DFT results

Compound & System & Functional & Remark & Thermodynamic transition level ε(+1/0) referenced to the valence band maximum of monoclinic HfO2 [eV] & Thermodynamic transition level ε(0/-1) referenced to the valence band maximum of monoclinic HfO2 [eV] \\
\hline
O vacancy with Mg in place of Hf beside it near the interface of monoclinic HfO2(001) on amorphous SiO2 & located in the monoclinic-phase HfO2, 0.2 Å off interface #1 & HSE & one site in one model; a metastable level; a nearby site is lower; a lower state of another sort isn't counted; this method missed its lab check & 0.80 & 4.24 \\